Computed values

Crystal, Functional, Remark, Result
rhombohedral InF3 (01-12) covered by monoclinic TiO (001), r²SCAN+rVV10, -, shortest film–substrate distance 1.93 Å; interface dipole -1.18 eV
orthorhombic TiSi (110) covered by orthorhombic LaRh (010), r²SCAN+rVV10, -, W_sep 2.02 J m-2; shortest film–substrate distance 2.38 Å; ΔΦ (LaRh relative to TiSi) -1.38 eV
hexagonal HfB2 (0001) deposited on trigonal SrMg2Bi2 (0001), r²SCAN+rVV10 with HSE06 band edges, this method failed a lab check: a barrier's change between two metals on one substrate, barrier height Φ_Bn -0.21 eV
P-6m2 TaN(10-10) on I41/a BaMoO4(001), r²SCAN+rVV10, -, shortest film–substrate distance 1.95 Å; interface dipole 2.45 eV
Cu (111) contact to single-layer SnO, r²SCAN+rVV10, -, work per unit area to rigidly separate the interface 1.262 J m-2; vertical separation d_z at the interface 2.312 Å; contact work function 4.895 eV; vacuum level (VL) shift due to the added sheet -1.186 eV
crystalline OsV on amorphous Al2O3 with 7 O/nm² between them, DFT (r2SCAN), a learned potential made the glass, work function Φ of the detached electrode 4.937 eV; unrelaxed W_ad 1.918 J m-2
Al on amorphous SiO2, r²SCAN with HSE06 band edges, a learned potential made the glass; doubtful, barrier height Φ_Bp 5.33 eV
amorphous Al0.5Ba0.5O0.76N0.33 on GaN, dielectric-dependent PBE0, a learned potential made the glass, calculated band-gap energy of the gate insulator 3.385 eV